LiNbO3-type magnesium metatitanate, under uniaxial strain of +2% in the [11-20] direction, other dimensions fixed
functional: PBEsol
ΔE vs. the undeformed cell: 3.920 meV per atom
σ_uniaxial (tensile > 0): 6.084 GPa

Ge2 Nb1 O8 Y1 [I-4m2]
functional: PET-OMat-S (machine-learned potential)
mean atomic volume: 12.3 Å³ per atom